Calculated properties

a 4-atom Zn cluster on a free monolayer of MoS2, with one top S in 16 missing, unreacted with the surface
functional: HSE06+D3(BJ)//r2SCAN+rVV10
remark: the same calculation in r2SCAN+rVV10 missed its lab check; the flat form isn't level
heaped or upright form energy, taken relative to the flat-lying form: -0.18 eV

palladium cluster (n = 5) on a bare GaAs(110) substrate, unreacted with the surface
functional: r2SCAN+rVV10
remark: this method missed its lab check; an atom lies within the surface; a larger cell may hold a lower, longer shape; rests on an intact structure that is metastable against reacting with the surface; the flat form isn't level
heaped or upright form energy, taken relative to the flat-lying form: -0.06 eV

Zn_5 on fully CH3-terminated Si(111) (one CH3 on each top Si atom), unreacted with the surface
functional: DFT-PBEsol
remark: the same calculation in r2SCAN+rVV10 missed its lab check
heaped or upright form energy, taken relative to the flat-lying form: -0.51 eV

a 6-atom Au cluster on monolayer MoSe2, unreacted with the surface
functional: rev-vdW-DF2
remark: the same calculation in r2SCAN+rVV10 missed its lab check; the flat form isn't level
heaped or upright form energy, taken relative to the flat-lying form: -0.04 eV

W_3 cluster on TiN(111) with NH at 100% of the next-layer N sites, unreacted with the surface
functional: DFT-PBEsol
remark: the same calculation in r2SCAN+rVV10 missed its lab check; rests on an intact structure that is metastable against reacting with the surface; an idealized termination
heaped or upright form energy, taken relative to the flat-lying form: 0.10 eV

6-atom In nanocluster on a single-layer 1T-HfS2 nanosheet, unreacted with the surface
functional: HSE06+D3(BJ)//r2SCAN+rVV10
remark: the same calculation in r2SCAN+rVV10 missed its lab check; a larger cell may hold a lower, longer shape; the program warned about an electronic state
heaped or upright form energy, taken relative to the flat-lying form: 0.49 eV

Bi4/Pt(111), unreacted with the surface
functional: RPBE
remark: the same calculation in r2SCAN+rVV10 missed its lab check
heaped or upright form energy, taken relative to the flat-lying form: 2.49 eV

a 3-atom Mo cluster on α-cristobalite SiO2(101) with 2.4 OSiMe3 and 2.4 OH per nm², unreacted with the surface
functional: DFT-PBEsol
remark: the same calculation in r2SCAN+rVV10 missed its lab check; may include a change of the surface itself; an atom lies within the surface; the two forms lie at unlike depths, so it's no preference of shape; rests on an intact structure that is metastable against reacting with the surface; the program warned about an electronic state
heaped or upright form energy, taken relative to the flat-lying form: -0.34 eV

iron cluster (n = 6) on a bare GaN(10-10) substrate, unreacted with the surface
functional: HSE06+D3(BJ)//r2SCAN+rVV10
remark: the same calculation in r2SCAN+rVV10 missed its lab check; a larger cell may hold a lower, longer shape; the program warned about an electronic state; the flat form isn't level
heaped or upright form energy, taken relative to the flat-lying form: 0.69 eV

Zn_3 on monolayer h-BN, unreacted with the surface
functional: DFT-PBEsol
remark: the same calculation in r2SCAN+rVV10 missed its lab check
heaped or upright form energy, taken relative to the flat-lying form: 0.08 eV

antimony cluster (n = 3) on a bare RuAl(110) substrate, unreacted with the surface
functional: RPBE
remark: the same calculation in r2SCAN+rVV10 missed its lab check
heaped or upright form energy, taken relative to the flat-lying form: 2.34 eV

Fe5/Cu(100), unreacted with the surface
functional: RPBE
remark: the same calculation in r2SCAN+rVV10 missed its lab check
heaped or upright form energy, taken relative to the flat-lying form: -0.43 eV

5-atom platinum cluster on the bare (110) surface of rutile TiO2, unreacted with the surface
functional: rev-vdW-DF2
remark: the same calculation in r2SCAN+rVV10 missed its lab check; depends on the slab's thickness
heaped or upright form energy, taken relative to the flat-lying form: -0.52 eV

cluster of 6 Mg atoms on a MoTe2 monolayer, unreacted with the surface
functional: rev-vdW-DF2
remark: the same calculation in r2SCAN+rVV10 missed its lab check
heaped or upright form energy, taken relative to the flat-lying form: 0.19 eV

supported Zn_5 cluster on SiC(0001) (4H polytype, one terminal H on every top Si site), unreacted with the surface
functional: rev-vdW-DF2
remark: the same calculation in r2SCAN+rVV10 missed its lab check; a larger cell may hold a lower, longer shape
heaped or upright form energy, taken relative to the flat-lying form: -0.19 eV

a 2-atom Mg cluster on θ-TaN(0001), with a full layer of NH in the places of the next N, unreacted with the surface
functional: RPBE
remark: the same calculation in r2SCAN+rVV10 missed its lab check; an idealized termination
heaped or upright form energy, taken relative to the flat-lying form: 0.47 eV